When Li4Ba3P4 (No. 71) is calculated with DFT-r2SCAN, the b-axis electron effective mass is 0.26 m₀ and the effective electron mass in the a direction is 0.59 m₀.

When RbNa2LaBr6 (No. 146) is calculated with r²SCAN+rVV10, the average Bader charge of Rb is 0.86 e, the average Bader charge of Na is 0.88 e, the average Bader charge of La is 2.03 e and the average Bader charge of Br is -0.77 e.

When Na2HPO4·H2O (No. 2) is calculated with DFT-HSE06, the calculated band gap is 6.83 eV.

When CuC4NH3I (P-1) is calculated with r²SCAN+rVV10 shifted to the HSE06 gap, the calculated optical absorption onset relative to Eg is 0.16 eV, the direct absorption onset at α = 10 μm⁻¹ is 2.39 eV, the optical absorption coefficient for vertical transitions at a wavelength of 589 nm is 1.9 per μm and the ideal solar cell efficiency for a 0.5 μm thick absorber with direct absorption only is 20.2 %.

We ran r²SCAN+rVV10 on PaS3 (No. 11) and found that its plasma frequency ωp is 0.77 eV, its root mean square (RMS) electron velocity on the Fermi surface is 1.61 ×10⁵ m/s, its bulk resistivity × electron mean free path is 136 ×10⁻¹⁶ Ω m², its min. plasma freq. is 0.07 eV, its plasma frequency along the direction where it is highest is 1.32 eV and its resistivity × MFP along the best axis is 47.0 ×10⁻¹⁶ Ω m².

We ran DFT-r2SCAN on Sr2PtGa3 (No. 25) and found that its lightness in the CIE L*a*b* color space is 79, its a* coordinate in CIELAB color space is 1, its CIELAB b* is 11 and its CIELAB chroma is 11.

We ran DFT-r2SCAN on Rb2OsF6 (No. 164) and found that its atomisation energy per atom including spin-orbit effects is 4.16 eV atom⁻¹.

We ran r²SCAN+U on MgNiNpO6 (No. 15) and found that its closest Ni–O contact distance is 1.87 Å, its closest Np–O contact distance is 1.95 Å and its closest Mg–O contact distance is 2.09 Å.